DFT results

Task: estimate the r2SCAN result for tetragonal Cd9Ag2Ca (I4_1/amd).
Answer: minimum swap energy ΔE_swap over pairs of unlike atoms 0.13 eV

Task: estimate the r2SCAN+rVV10 result for orthorhombic ZnCaBa (Cmcm).
Answer: minimum swap energy ΔE_swap over pairs of unlike atoms 0.33 eV

Task: estimate the r2SCAN result for tetragonal TiSrN2 (P4/nmm).
Answer: minimum swap energy ΔE_swap over pairs of unlike atoms 4.40 eV

Q: What does r2SCAN give for monoclinic HfCu2K2Se4 (C2/m)?
A: The minimum swap energy ΔE_swap over pairs of unlike atoms is 1.55 eV.

Task: estimate the r2SCAN result for tetragonal Ni4Co4Fe (I4/mmm).
Answer: minimum swap energy ΔE_swap over pairs of unlike atoms -0.08 eV

Task: estimate the r2SCAN result for orthorhombic ZnSiN2 (Pna2_1).
Answer: minimum swap energy ΔE_swap over pairs of unlike atoms 2.95 eV

Q: What does r2SCAN give for tetragonal Pt6FeTa (P4/mmm)?
A: The minimum swap energy ΔE_swap over pairs of unlike atoms is 0.34 eV.

Q: What does r2SCAN give for orthorhombic Al5Co6Nb (Cmmm)?
A: The minimum swap energy ΔE_swap over pairs of unlike atoms is 0.14 eV.

Q: What does r2SCAN give for D019 GaFe3 (P6_3/mmc)?
A: The minimum swap energy ΔE_swap over pairs of unlike atoms is 1.12 eV.

Q: What does r2SCAN give for tetragonal WSi (P4/nmm)?
A: The minimum swap energy ΔE_swap over pairs of unlike atoms is 3.92 eV.

Q: What does HSE06 give for GdTiSbO6 (Pna21) (elements: metals)?
A: The minimum swap energy ΔE_swap over pairs of unlike atoms is 0.14 eV.

Task: estimate the r2SCAN result for CsSm2CuSe4 (Cmcm) (remark: another defect is cheaper).
Answer: minimum swap energy ΔE_swap over pairs of unlike atoms 2.51 eV

Task: estimate the r2SCAN result for half-Heusler RhScTe.
Answer: minimum swap energy ΔE_swap over pairs of unlike atoms 5.46 eV

Q: What does r2SCAN give for zeta-Cu10Sb3?
A: The minimum swap energy ΔE_swap over pairs of unlike atoms is 0.96 eV.

Q: What does r2SCAN give for orthorhombic Fe3B (Pnma)?
A: The minimum swap energy ΔE_swap over pairs of unlike atoms is 2.44 eV.

Q: What does r2SCAN+rVV10 give for TaRuSb (F-43m)?
A: The minimum swap energy ΔE_swap over pairs of unlike atoms is 3.05 eV.

Task: estimate the r2SCAN+rVV10 result for cubic PbPo (Fm-3m).
Answer: minimum swap energy ΔE_swap over pairs of unlike atoms 2.02 eV

Q: What does r2SCAN give for hexagonal Cu3Mg2Si (P6_3/mmc)?
A: The minimum swap energy ΔE_swap over pairs of unlike atoms is 0.71 eV.

Task: estimate the r2SCAN result for hexagonal FeGd6Sb2 (P-62m).
Answer: minimum swap energy ΔE_swap over pairs of unlike atoms 0.90 eV

Q: What does r2SCAN give for orthorhombic SnCu2Se2S (Cmc2_1)?
A: The minimum swap energy ΔE_swap over pairs of unlike atoms is 1.09 eV.

Q: What does r2SCANh give for stannite Cu2ZnGeS4 (I-42m) (elements: metals)?
A: The minimum swap energy ΔE_swap over pairs of unlike atoms is 0.22 eV.

Q: What does r2SCAN give for orthorhombic AuCdCsS2 (Cmme)?
A: The minimum swap energy ΔE_swap over pairs of unlike atoms is 0.90 eV.

Task: estimate the r2SCAN+rVV10 result for trigonal InScTe3 (P3m1) (elements: metals).
Answer: minimum swap energy ΔE_swap over pairs of unlike atoms 1.23 eV

Q: What does r2SCAN give for cubic SnW (P2_13)?
A: The minimum swap energy ΔE_swap over pairs of unlike atoms is 0.44 eV.